DFT results

bare Cu(111) surface relative to amorphous HfO₂ with 6.7 OH nm⁻², initial uptake of (cyclopentadienyl)tris(dimethylamido)hafnium after the inhibitor trimethoxy(propyl)silane (100 Pa; a layer with a one-molecule gap in each cell wherever it stays), partial pressure of the precursor: 10 Pa
functional: transition-state theory on r2SCAN+rVV10 (no better than guessing on published processes)
remark: this method missed its lab check on sticking probabilities; first steps on ideal surfaces, not a film's selectivity; one patch of a glass that a learned potential made; this approach missed its lab check on selectivity
log10 of the relative uptake rate on Cu(111) versus HfO₂ at 150 °C: 16.2